Formula, Case, Method, Remark, Quadrupole coupling C_Q of ¹⁷O [MHz], Field-gradient asymmetry η
"amorphous multicomponent oxide with In, Ga and Zn cations in a mole ratio of 3:1:1", "O atom (bonded to 2 In and 1 Ga; 2.79 Å from the defect) at an O vacancy (charge 0; the missing O was bonded to 3 In and 1 Zn; nearest metals In at 1.8 Å, In at 2.1 Å, Zn at 2.4 Å, In at 2.4 Å and Ga at 2.9 Å)", r²SCAN, such values missed their lab check; a learned potential made the glass, 6.16, 0.26